Computed values

- one adsorbed Mo atom on an Cu(110) substrate: transition-state theory on RPBE with r²SCAN+rVV10's prefactor (remark: the same calculation in r2SCAN+rVV10 missed its lab check on barriers; the adatom is metastable, as it's lower once it enters or rearranges the surface; functionals disagree on its spin; the prefactor is assumed, and may be tenfold off) surface exchange rate per path for the adatom at 25 °C 3e+09 s⁻¹, surface exchange rate per path for the adatom at 100 °C 1.1e+10 s⁻¹, surface exchange rate per path for the adatom at 250 °C 4.4e+10 s⁻¹
- single Mo adatom on a pseudomorphic Ru monolayer on Mo(110): transition-state theory on r²SCAN+rVV10 (remark: not checked against measurements; the added element's arrangement is assumed; the prefactor is assumed, and may be tenfold off) surface exchange rate per path for the adatom at 25 °C 280 s⁻¹, surface exchange rate per path for the adatom at 100 °C 42000 s⁻¹, surface exchange rate per path for the adatom at 250 °C 1.4e+07 s⁻¹, surface exchange rate per path for the adatom at 400 °C 3.7e+08 s⁻¹